Calculated properties

Crystal; Symmetry; Theory; Remark; Result; measured
Fe3PtAl3Si; R3; r2SCAN; -; "largest atomic moment 2.04 μB; magnetisation 0.61 T; size of the spin polarisation at Fermi level 71 %; lead of parallel spins over the best other order 11 meV per magnetic atom"; -
rock-salt ScN; -; AFQMC on the volume (against r²SCAN); -; correction by AFQMC to the volume -0.5 %; -
BiMg3LiTe2; Pmn21; r²SCAN+rVV10; -; "density 4.28 g/cm³; energy above competing phases 21 meV/atom; cohesive energy 2.88 eV/atom"; -
Co4Mn3Er2B6; R-3m; r2SCAN; "4f moments left out; the magnetic order is undecided"; "largest atomic moment 3.67 μB; magnetisation 1.11 T; size of the spin polarisation at Fermi level 24 %; lead of parallel spins over the best other order 0.0 meV per magnetic atom"; -
ZrCrCoO5; P4/nmm; r²SCAN+U; -; volume 12.6 Å³ per atom; -
Au3YS3; Im-3; r²SCAN+rVV10; -; formation energy -0.82 eV per atom; -
NiBi2O6; P42/mnm; HSE06; -; calculated band gap 0.78 eV; -
CoLaO3; Pnma; r²SCAN+U; -; "density 7.09 g/cm³; energy above competing phases -28 meV/atom"; CoLaO3 (R-3c): density = 7280 kg/m³ (298 K, theoretical density from lattice constants)